Simulation summary

Compound & System & Method & Remark & Shortest adsorbate-to-substrate O–Ir bond distance [angstrom] & Intra-adsorbate O–O bond length [angstrom] \\
\hline
O$_2$(ads) on Cl-precovered Ir(111) with an Cl areal density of 7.8 × 10^14 cm⁻² & supercell area of 1.03 nm² & rev-vdW-DF2 & the layer rearranges into a higher form than its reference, and a lower one may exist; the search may have missed a lower arrangement of the layer & 1.97 & 1.41 \\